DFT results

With DFT (LDA), we obtain for Ir replacing Pd (Ir(Pd)) in trigonal ZrPd2O6 (zirconium palladium oxide) (P-31m) (site fraction 1/6) a net spin magnetic moment per cell of 0.998 Bohr magnetons and a maximum site-projected spin moment of 0.515 Bohr magnetons.